Relaxed structures from a DFT study of interstitial Cu at the P core of the 90° Shockley partial in InP (F-43m)

They can include metastable forms and reference structures, such as a clean host or a free molecule. Learned potentials proposed many of the starting structures, and made any amorphous part.

The defect in the dipole's cell (CuIn288P288, charge -1), relaxed in r2SCAN:
577
Lattice="20.4103 -20.5032 0.021 22.9027 20.5032 -0.0398 0 0 16.707" pbc="T T T"
P 21.217 -17.528 0.016
In 23.613 -16.668 0.016
P 16.281 -14.092 0.019
In 18.699 -13.24 0.016
P 11.417 -10.679 0.029
P 18.67 -10.679 0.008
In 30.636 -6.51 0.01
In 8.949 -6.373 0.02
P 30.654 -3.982 -0.007
P 37.68 -3.905 0.006
P 8.852 -3.817 0.02
In 3.966 -2.983 0.014
In 1.125 0.422 0.014
In 8.191 0.403 0.037
P 36.876 2.945 0.003
In 39.288 3.85 -0.01
In 17.376 3.908 -0.011
P 31.892 6.339 0.028
P 24.601 6.413 -0.013
P 17.439 6.451 -0.004
In 34.312 7.235 0.007
In 19.831 7.287 -0.013
In 27.026 7.251 -0.006
P 19.838 9.837 -0.005
P 27.054 9.815 -0.007
In 15.031 10.654 0.021
In 22.234 10.695 -0.013
In 29.473 10.676 0.007
P 29.439 13.239 -0.011
P 22.18 13.251 -0.013
In 17.374 14.053 -0.006
In 24.585 14.102 -0.018
P 24.458 16.657 -0.03
In 19.631 17.507 -0.025
In 33.009 -3.071 0.14
P 3.548 -0.445 0.075
In 31.89 3.747 0.075
P 14.986 13.203 0.068
P 32.559 -0.575 0.171
In 14.54 0.596 0.192
Cu 34.371 -0.412 1.333
In 12.055 0.596 1.463
P 12.749 -3.724 1.93
In 12.668 -6.302 2.032
P 22.94 -0.431 2.046
In 25.394 0.429 1.962
P 11.426 3.039 2.013
In 6.759 3.894 2.034
In 13.787 3.944 2.042
In 9.069 7.283 2.026
P 17.624 -17.511 2.109
In 20.033 -16.655 2.107
P 19.913 -14.099 2.1
P 27.086 -14.062 2.066
In 15.025 -13.277 2.109
In 22.317 -13.248 2.095
P 15.032 -10.694 2.099
P 22.277 -10.691 2.089
P 29.453 -10.679 2.069
In 31.865 -9.886 2.079
In 10.213 -9.772 2.119
In 17.457 -9.828 2.098
In 24.675 -9.831 2.086
P 31.851 -7.351 2.076
P 17.509 -7.26 2.099
P 24.698 -7.278 2.083
P 10.228 -7.184 2.107
In 19.935 -6.406 2.089
In 27.096 -6.434 2.078
P 27.181 -3.881 2.071
P 5.225 -3.821 2.113
P 20.088 -3.845 2.091
In 22.513 -2.97 2.068
In 29.573 -3.046 2.079
In 36.57 -3.047 2.13
In 7.647 -2.918 2.146
In 15.273 -2.93 2.056
P 29.86 -0.495 2.102
P 36.38 -0.531 2.079
P 15.9 -0.443 2.111
In 4.795 0.428 2.139
In 18.27 0.428 2.097
In 40.875 0.44 2.061
P 4.396 2.974 2.078
P 18.506 2.985 2.074
P 25.716 2.979 2.051
In 35.559 3.673 2.112
In 28.181 3.791 2.055
In 20.899 3.855 2.072
P 35.509 6.29 2.085
P 21.004 6.412 2.076
P 28.249 6.368 2.072
P 13.841 6.478 2.073
In 30.682 7.221 2.118
In 16.242 7.277 2.083
In 23.405 7.278 2.075
P 16.239 9.823 2.099
P 23.435 9.837 2.077
P 30.706 9.808 2.093
In 18.631 10.672 2.083
In 25.846 10.694 2.077
P 18.579 13.222 2.084
P 25.811 13.255 2.073
In 20.965 14.093 2.076
In 28.227 14.123 2.079
P 20.836 16.646 2.065
In 23.225 17.508 2.058
P 22.871 20.056 2.06
In 34.206 -6.418 2.177
P 33.029 2.861 2.232
P 34.159 -3.86 2.27
P 7.247 -0.379 2.257
In 32.212 0.41 2.622
P 12.319 -0.422 3.851
P 30.643 -4.068 4.135
In 11.641 -2.887 4.088
In 28.712 0.432 4.121
P 14.924 2.973 4.114
P 7.878 3.103 4.144
In 10.268 3.939 4.112
In 24.507 3.85 4.139
P 10.26 6.481 4.116
In 27.037 7.273 4.15
P 21.231 -17.521 4.196
In 23.631 -16.664 4.191
P 16.291 -14.086 4.193
P 23.509 -14.109 4.183
In 25.904 -13.254 4.171
In 18.708 -13.238 4.187
P 11.418 -10.687 4.199
P 18.676 -10.681 4.182
P 25.853 -10.702 4.17
In 28.251 -9.873 4.16
In 13.829 -9.772 4.176
In 21.088 -9.83 4.177
P 21.126 -7.273 4.174
P 28.244 -7.332 4.162
P 13.855 -7.187 4.154
In 30.657 -6.588 4.166
In 16.303 -6.367 4.183
In 23.529 -6.407 4.168
In 9.028 -6.242 4.197
P 23.657 -3.853 4.165
P 37.724 -3.917 4.216
P 16.422 -3.804 4.187
P 9.065 -3.636 4.203
In 3.941 -2.993 4.191
In 18.887 -2.965 4.171
In 26.061 -2.996 4.159
P 3.555 -0.449 4.184
P 19.348 -0.433 4.225
P 26.347 -0.445 4.156
P 39.757 -0.429 4.175
In 1.153 0.432 4.169
In 14.713 0.4 4.188
In 21.777 0.436 4.158
In 37.348 0.476 4.16
P 29.348 2.937 4.189
P 22.085 2.987 4.154
P 36.895 2.995 4.2
In 17.31 3.837 4.153
In 39.317 3.862 4.16
P 31.878 6.344 4.237
P 17.406 6.396 4.167
P 24.616 6.415 4.154
In 34.311 7.225 4.168
In 12.656 7.292 4.161
In 19.802 7.254 4.163
P 12.642 9.83 4.164
P 19.824 9.809 4.167
P 27.079 9.844 4.159
In 15.039 10.655 4.183
In 22.22 10.678 4.165
In 29.501 10.726 4.169
P 15.007 13.199 4.21
P 22.172 13.235 4.163
P 29.507 13.308 4.16
In 17.396 14.043 4.188
In 24.575 14.091 4.16
P 24.441 16.645 4.151
In 19.659 17.52 4.165
In 31.856 3.76 4.314
In 32.93 -3.088 4.397
In 8.367 0.585 4.385
P 32.222 -0.621 5.107
In 10.851 0.588 5.652
P 30.153 -0.643 5.953
P 27.186 -3.901 6.247
In 29.586 -3.14 6.214
P 36.179 -0.486 6.181
In 40.935 0.447 6.243
P 11.435 3.037 6.174
P 18.481 2.981 6.247
P 25.678 3.007 6.248
In 20.888 3.841 6.239
In 13.825 3.859 6.217
In 28.12 3.868 6.234
P 13.837 6.415 6.23
P 20.998 6.403 6.249
In 9.069 7.277 6.216
In 23.403 7.265 6.241
In 25.843 10.678 6.247
P 25.802 13.238 6.246
In 28.216 14.101 6.242
In 23.241 17.514 6.249
P 22.936 20.07 6.247
P 17.625 -17.511 6.295
In 20.036 -16.653 6.288
P 19.911 -14.097 6.28
P 27.085 -14.067 6.274
In 15.073 -13.221 6.28
In 22.319 -13.248 6.273
P 15.049 -10.654 6.263
P 22.278 -10.69 6.268
P 29.45 -10.68 6.252
In 31.854 -9.872 6.276
In 10.215 -9.771 6.284
In 17.475 -9.814 6.268
In 24.677 -9.829 6.255
P 17.519 -7.256 6.258
P 24.701 -7.277 6.256
P 31.846 -7.333 6.278
P 10.228 -7.183 6.282
In 27.105 -6.453 6.253
In 34.235 -6.504 6.331
In 19.941 -6.405 6.261
In 12.666 -6.302 6.265
P 20.082 -3.85 6.253
P 5.204 -3.849 6.27
P 12.737 -3.719 6.27
In 22.502 -2.98 6.254
In 36.521 -3.037 6.27
In 7.614 -2.925 6.269
In 15.24 -2.913 6.298
P 7.001 -0.437 6.318
P 22.893 -0.438 6.264
In 4.635 0.422 6.308
In 18.11 0.435 6.3
In 25.282 0.47 6.259
P 4.386 2.98 6.266
In 6.759 3.885 6.26
In 35.659 3.852 6.301
P 28.226 6.425 6.256
P 35.558 6.412 6.268
In 16.227 7.261 6.254
In 30.662 7.266 6.295
P 16.234 9.812 6.268
P 23.431 9.825 6.25
P 30.698 9.84 6.267
In 18.633 10.648 6.26
P 18.595 13.196 6.266
In 20.976 14.088 6.256
P 20.855 16.643 6.252
P 34.189 -3.958 6.41
P 15.652 -0.376 6.413
P 33.236 2.943 6.409
In 33.869 0.461 6.768
P 10.58 -0.438 8.027
In 29.077 0.443 8.144
P 26.596 -0.429 8.241
In 37.366 0.39 8.236
In 25.899 -13.201 8.347
P 25.872 -10.653 8.346
In 28.277 -9.821 8.338
P 28.3 -7.268 8.342
P 13.886 -7.231 8.331
In 23.539 -6.4 8.346
P 30.783 -3.876 8.336
P 16.47 -3.843 8.345
P 23.68 -3.84 8.338
In 18.912 -2.985 8.348
In 26.087 -2.961 8.322
In 11.269 -2.906 8.261
P 39.766 -0.451 8.321
P 19.336 -0.45 8.345
In 21.732 0.448 8.334
P 7.936 2.979 8.325
P 22.063 2.994 8.337
P 29.383 2.981 8.291
P 15.003 3.106 8.33
In 10.295 3.892 8.274
In 17.376 3.908 8.339
In 24.481 3.87 8.333
In 39.302 3.853 8.348
P 10.256 6.439 8.297
P 24.594 6.424 8.342
P 17.438 6.453 8.343
In 12.657 7.248 8.317
In 19.832 7.284 8.342
In 27.015 7.269 8.349
P 12.648 9.789 8.325
P 27.05 9.829 8.346
In 22.237 10.689 8.343
P 22.186 13.245 8.346
P 29.439 13.247 8.341
In 17.39 14.033 8.345
In 24.591 14.097 8.34
P 24.468 16.652 8.336
In 19.645 17.495 8.337
P 21.233 -17.521 8.378
In 23.626 -16.657 8.373
P 16.282 -14.09 8.374
P 23.516 -14.097 8.362
In 18.702 -13.238 8.369
P 11.412 -10.667 8.381
P 18.672 -10.676 8.361
In 13.838 -9.801 8.358
In 21.087 -9.824 8.355
P 21.129 -7.263 8.352
In 8.95 -6.369 8.373
In 16.325 -6.396 8.351
In 30.704 -6.438 8.358
P 37.696 -3.923 8.355
P 8.852 -3.815 8.372
In 3.975 -2.986 8.374
P 3.574 -0.445 8.444
In 1.162 0.431 8.402
In 8.193 0.403 8.39
P 36.89 2.933 8.37
In 31.866 3.783 8.43
P 31.879 6.364 8.379
In 34.304 7.253 8.355
P 19.84 9.834 8.353
In 15.04 10.634 8.362
In 29.47 10.685 8.357
P 15.002 13.182 8.405
In 14.542 0.595 8.546
In 33.189 -3.087 8.578
P 33.937 -0.619 9.21
In 12.056 0.594 9.817
P 35.978 -0.623 10.143
P 12.748 -3.72 10.284
P 29.99 -0.501 10.285
In 25.365 0.447 10.334
P 27.084 -14.063 10.42
In 22.32 -13.242 10.448
P 22.282 -10.685 10.441
P 29.446 -10.686 10.423
In 31.857 -9.909 10.428
In 24.682 -9.823 10.437
P 31.841 -7.374 10.428
P 24.712 -7.269 10.431
In 19.934 -6.405 10.442
In 27.113 -6.425 10.424
In 12.668 -6.298 10.387
P 27.211 -3.867 10.406
P 20.085 -3.844 10.444
In 22.508 -2.968 10.422
In 29.61 -3.046 10.411
In 15.272 -2.928 10.413
P 22.925 -0.427 10.403
In 40.862 0.444 10.428
P 4.4 2.974 10.435
P 11.427 3.037 10.365
P 18.502 2.989 10.431
P 25.702 2.993 10.405
In 35.541 3.711 10.439
In 28.16 3.822 10.411
In 6.761 3.894 10.389
In 13.788 3.941 10.395
In 20.896 3.858 10.434
P 35.504 6.313 10.429
P 21.002 6.414 10.435
P 28.24 6.391 10.427
P 13.842 6.474 10.426
In 9.067 7.277 10.379
In 16.245 7.269 10.434
In 23.404 7.279 10.437
P 23.435 9.837 10.437
P 30.702 9.825 10.445
In 18.632 10.669 10.441
In 25.847 10.693 10.438
P 18.578 13.221 10.449
P 25.814 13.253 10.433
In 20.968 14.085 10.434
In 28.23 14.121 10.437
P 20.838 16.64 10.429
In 23.227 17.507 10.418
P 22.858 20.055 10.421
P 17.635 -17.509 10.464
In 20.043 -16.648 10.464
P 19.915 -14.094 10.454
In 15.026 -13.27 10.461
P 15.031 -10.689 10.452
In 10.212 -9.762 10.474
In 17.458 -9.826 10.451
P 17.508 -7.259 10.452
P 10.228 -7.177 10.46
In 34.222 -6.552 10.544
P 5.231 -3.823 10.472
In 36.511 -3.136 10.457
In 7.652 -2.92 10.502
P 15.897 -0.441 10.47
In 4.813 0.43 10.504
In 18.265 0.433 10.462
In 30.672 7.244 10.471
P 16.241 9.814 10.45
P 7.261 -0.38 10.614
P 33.022 2.886 10.561
P 34.165 -4.019 10.695
In 32.296 0.417 10.875
P 12.317 -0.421 12.208
In 28.812 0.416 12.345
In 11.642 -2.886 12.445
P 39.578 -0.439 12.44
In 37.094 0.416 12.414
P 21.234 -17.522 12.55
In 23.633 -16.663 12.546
P 16.275 -14.106 12.542
P 23.506 -14.109 12.536
In 25.901 -13.256 12.526
In 18.695 -13.25 12.539
P 18.672 -10.689 12.533
P 25.848 -10.705 12.523
In 28.245 -9.879 12.515
In 13.831 -9.769 12.531
In 21.084 -9.834 12.528
P 21.129 -7.275 12.523
P 28.235 -7.339 12.514
P 13.856 -7.184 12.508
In 30.65 -6.607 12.519
In 16.305 -6.365 12.537
In 23.533 -6.405 12.515
P 30.626 -4.089 12.478
P 16.424 -3.802 12.542
P 23.669 -3.849 12.506
In 3.943 -2.995 12.547
In 18.89 -2.963 12.527
In 26.075 -2.989 12.493
P 3.555 -0.451 12.536
P 26.424 -0.442 12.466
In 1.152 0.431 12.521
In 14.711 0.402 12.546
In 21.785 0.436 12.528
P 29.356 2.937 12.513
P 14.922 2.974 12.47
P 22.086 2.988 12.513
P 36.854 2.966 12.509
P 7.879 3.1 12.498
In 17.309 3.839 12.512
In 39.291 3.835 12.498
In 10.269 3.934 12.465
In 24.507 3.85 12.505
P 17.404 6.398 12.526
P 24.617 6.414 12.514
P 10.258 6.475 12.468
In 34.309 7.235 12.523
In 12.655 7.284 12.514
In 19.799 7.256 12.522
In 27.039 7.27 12.519
P 12.64 9.821 12.515
P 19.822 9.812 12.527
P 27.081 9.841 12.519
In 15.047 10.617 12.55
In 22.22 10.677 12.524
In 29.502 10.726 12.53
P 22.172 13.234 12.522
P 29.51 13.307 12.518
In 17.381 14.058 12.542
In 24.575 14.089 12.517
P 24.443 16.643 12.508
In 19.628 17.522 12.505
P 11.418 -10.68 12.552
In 9.03 -6.242 12.554
P 37.683 -3.889 12.574
P 9.068 -3.637 12.561
P 19.353 -0.431 12.585
In 31.847 3.785 12.642
P 31.874 6.362 12.577
P 15.016 13.153 12.596
In 8.371 0.585 12.744
In 32.917 -3.132 12.751
P 32.221 -0.643 13.272
In 10.852 0.588 14.012
P 30.177 -0.663 14.21
In 40.841 0.435 14.523
P 11.436 3.037 14.531
P 17.602 -17.516 14.632
In 20.019 -16.664 14.633
P 19.9 -14.105 14.631
P 27.081 -14.074 14.627
In 22.308 -13.255 14.625
In 15.074 -13.221 14.632
P 15.051 -10.654 14.615
P 22.269 -10.697 14.62
P 29.443 -10.691 14.605
In 31.848 -9.885 14.626
In 10.217 -9.776 14.642
In 17.476 -9.815 14.621
In 24.667 -9.836 14.608
P 31.825 -7.351 14.636
P 17.523 -7.255 14.61
P 24.689 -7.283 14.606
P 10.23 -7.187 14.638
In 27.091 -6.455 14.602
In 19.946 -6.404 14.612
In 12.668 -6.303 14.621
P 5.205 -3.852 14.625
P 27.166 -3.903 14.589
P 20.096 -3.849 14.603
P 12.739 -3.719 14.625
In 29.571 -3.157 14.559
In 22.52 -2.978 14.602
In 36.467 -3.028 14.648
In 7.614 -2.927 14.625
P 36.131 -0.474 14.572
P 22.949 -0.441 14.608
In 25.363 0.444 14.603
P 4.385 2.977 14.62
P 18.482 2.981 14.603
P 25.695 2.992 14.599
In 20.89 3.841 14.597
In 28.143 3.83 14.59
In 6.758 3.881 14.614
In 13.824 3.861 14.574
In 35.646 3.851 14.632
P 13.835 6.417 14.587
P 20.998 6.402 14.605
P 28.238 6.396 14.611
P 35.562 6.412 14.613
In 9.066 7.268 14.568
In 16.227 7.258 14.617
In 23.404 7.263 14.601
P 16.234 9.807 14.643
P 23.432 9.824 14.607
P 30.701 9.83 14.624
In 18.627 10.661 14.614
In 25.845 10.675 14.607
P 18.582 13.212 14.62
P 25.803 13.235 14.602
In 20.965 14.096 14.606
In 28.216 14.099 14.599
P 20.835 16.653 14.591
In 23.223 17.52 14.59
P 22.871 20.071 14.559
In 34.214 -6.521 14.692
In 15.243 -2.912 14.653
P 7 -0.438 14.673
In 4.633 0.42 14.66
In 18.113 0.435 14.657
P 33.226 2.973 14.707
In 30.669 7.254 14.657
P 34.15 -3.985 14.771
P 15.654 -0.375 14.769
In 33.785 0.474 14.961
P 10.578 -0.44 16.384
In 29.23 0.385 16.514
In 11.269 -2.908 16.616
P 26.669 -0.444 16.597
P 39.776 -0.442 16.645
In 37.364 0.405 16.649
P 29.415 2.944 16.646
In 10.295 3.894 16.629
P 23.503 -14.11 16.713
In 25.886 -13.221 16.7
P 25.849 -10.677 16.699
In 28.251 -9.858 16.692
In 13.839 -9.805 16.712
In 21.084 -9.826 16.71
P 21.127 -7.265 16.706
P 28.241 -7.317 16.697
P 13.889 -7.234 16.685
In 16.328 -6.398 16.704
In 23.536 -6.402 16.7
P 16.478 -3.844 16.697
P 23.684 -3.843 16.692
In 18.922 -2.986 16.698
In 26.092 -2.959 16.679
P 19.357 -0.452 16.691
In 21.762 0.438 16.674
P 7.936 2.978 16.68
P 22.073 2.987 16.688
P 15.003 3.108 16.685
In 24.495 3.856 16.685
P 10.255 6.441 16.651
In 12.656 7.254 16.673
P 12.645 9.794 16.682
